With r²SCAN, we obtain for 7 atomic planes of B1 TiN(111), Ti-terminated, between CsCl-type RuAl(110) electrodes (films in order from the bottom, supercell of 6/10/6 surface cells, strained ≤ 1.6% to match, close-packed rows of each film at 19° then 19° to those of the film below) (remark: an idealized interface) an interfacial separation between TiN and the overlying RuAl of 2.31 angstrom, a shortest N-Al distance across the top TiN/RuAl interface of 3.62 angstrom, a shortest N-Ru distance across the top TiN/RuAl interface of 3.41 angstrom, a shortest Ti-Al distance across the top TiN/RuAl interface of 2.63 angstrom and a shortest Ti-Ru distance across the top TiN/RuAl interface of 2.33 angstrom.
With r²SCAN, we obtain for the fcc-Ir(111)/bcc-W(110)/fcc-Ir(111) double interface enclosing 2 atomic planes of W (written from the bottom layer up, lattice-matched with 15:14:15 surface cells, strains up to 1.8%, close-packed rows misoriented by 11° at the lower interface and 11° at the upper, upper lead a twin of the lower) (remark: an idealized interface) an interlayer distance between W and the upper Ir of 2.28 angstrom and a minimum W–Ir distance between the W and the top Ir of 2.48 angstrom.